ωB97M-V/SMD//B3LYP-D4 run on aqueous reaction ZrF3-OSi(OH)3 + F⁻ (Zr–O cleavage, Zr silicate cluster model), with 3 extra explicit water molecules and 1 M etchant, route where the new group first attaches to the metal (remark: this method missed its lab check; no saddle was found, so a constrained structure stands in for it; includes the metal's uptake of water; the metal may hold too few waters; forms with a further bridge, which can be much lower, were left out) finished: electronic energy of TS3 (Zr-O bond cleavage) relative to the separated reactants = -131.9 kJ mol⁻¹
ωB97M-V/SMD//B3LYP-D4 run on oxidation of the Ge–Si bond in the SiGe cluster model GeHF2-SiH3 by H2O2 in aqueous solution, 1 M etchant, +3 explicit H2O, multi-step oxidation (remark: this method missed its lab check) finished: electronic energy of the third transition state relative to the separated reactants (Ge-O forms, O-O breaks and 2 H transfers) = 28.1 kJ/mol